First-principles data

We ran HSE06 on r2SCAN geometries on a Ga atom (neighbours O at 1.79, 1.87, 1.99 and 2.24 Å; H at 1.63 Å; nearest metal Ga at 2.80 Å; 1.63 Å from the defect) at an O vacancy holding one H (charge +1; as H on metal; the missing O was bonded to 3 Ga; nearest metals Ga at 1.7 Å, Ga at 1.9 Å, Ga at 2.2 Å, In at 3.2 Å and Ga at 3.7 Å) in amorphous In-Ga-O with In:Ga = 1:2 (remark: such values missed their lab check; a learned potential made the glass; includes a lasting rearrangement of the glass; the sign means little, as η is near 1) and found that its quadrupole coupling C_Q of ⁷¹Ga is 21.1 MHz and its field-gradient asymmetry η is 0.91.
When a Ga atom (bonded to 4 O; to 5 O without the defect; 2.42 Å from the defect) at an O vacancy holding one H (charge +1; as H on metal; the missing O was bonded to 3 In and 1 Ga; nearest metals In at 2.0 Å, In at 2.1 Å, Ga at 2.4 Å, In at 2.6 Å and In at 3.8 Å) in amorphous In-Ga oxide (In:Ga = 1:1) is calculated with r2SCAN (remark: such values missed their lab check; a learned potential made the glass), the quadrupole coupling C_Q of ⁷¹Ga is 27.3 MHz and the field-gradient asymmetry η is 0.78.
When a Ga atom (bonded to 5 O; 3.78 Å from the defect) at an O vacancy holding one H (charge +1; as H on metal; the missing O was bonded to 3 Ga; nearest metals Ga at 1.9 Å, Ga at 1.9 Å, Ga at 2.2 Å, Ga at 3.2 Å and Ga at 3.4 Å) in amorphous Ga2O3 is calculated with LAK on r2SCAN geometries (remark: such values missed their lab check; a learned potential made the glass), the quadrupole coupling C_Q of ⁷¹Ga is -10.9 MHz.
When a Ga atom (bonded to 4 O; 3.77 Å from the defect) at an O vacancy holding one H (charge -1; as H on metal; the missing O was bonded to 2 Ga and 1 Zn; nearest metals Ga at 1.2 Å, Ga at 1.7 Å, Zn at 2.7 Å, Ga at 3.5 Å and Zn at 3.6 Å) in amorphous Ga-Zn oxide (Ga:Zn = 1:1) is calculated with LAK on r2SCAN geometries (remark: such values missed their lab check; a learned potential made the glass; metals trap two of the electrons), the quadrupole coupling C_Q of ⁷¹Ga is 12.2 MHz.
We ran LAK on r2SCAN geometries on a Ga atom (bonded to 4 O; 3.97 Å from the defect) at an O vacancy with two H 3.4 and 5.8 Å away (charge +2; as one H on metal and a hydroxyl; the missing O was bonded to 2 Ga and 1 Zn; the metals nearest to the vacant site are Ga at 1.7 Å, Ga at 2.0 Å, Zn at 2.2 Å, Ga at 3.3 Å and Zn at 3.4 Å) in amorphous Ga-Zn oxide (Ga:Zn = 2:1) (remark: such values missed their lab check; a learned potential made the glass; includes a lasting rearrangement of the glass) and found that its quadrupole coupling C_Q of ⁷¹Ga is 17.7 MHz.
We ran LAK on r2SCAN geometries on a Ga atom (with a share of the trapped electrons; neighbours O at 1.88, 1.96, 2.02 and 2.06 Å; nearest metal Ga at 2.63 Å; 1.71 Å from the defect) at an O vacancy (charge 0; the missing O was bonded to 3 Ga; nearest metals Ga at 1.5 Å, Ga at 1.7 Å, Ga at 1.9 Å, Ga at 3.6 Å and Ga at 3.6 Å) in amorphous In-Ga-O with In:Ga = 1:5 (remark: such values missed their lab check; a learned potential made the glass) and found that its quadrupole coupling C_Q of ⁷¹Ga is -16.1 MHz and its field-gradient asymmetry η is 0.51.
We ran r2SCAN on a Ga atom (bonded to 4 O; 2.55 Å from the defect) at interstitial H (charge -1; as a hydroxyl; nearest metals Zn at 2.5 Å, Ga at 2.5 Å, Ga at 2.6 Å, Ga at 2.6 Å and Ga at 2.8 Å) in amorphous Ga-Zn-O with Ga:Zn = 5:1 (remark: such values missed their lab check; a learned potential made the glass; metals trap two of the electrons; the sign means little, as η is near 1) and found that its quadrupole coupling C_Q of ⁷¹Ga is -8.2 MHz and its field-gradient asymmetry η is 0.92.
When a Ga atom (bonded to 4 O; 3.96 Å from the defect) at an O vacancy (charge 0; the missing O was bonded to 3 Ga; nearest metals Ga at 1.5 Å, Ga at 1.6 Å, Ga at 2.6 Å, Ga at 3.5 Å and Zn at 3.5 Å) in amorphous In-Ga-Zn-O (In:Ga:Zn = 1:4:1) is calculated with r2SCAN (remark: such values missed their lab check; a learned potential made the glass; the sign means little, as η is near 1), the quadrupole coupling C_Q of ⁷¹Ga is -6.7 MHz and the field-gradient asymmetry η is 0.94.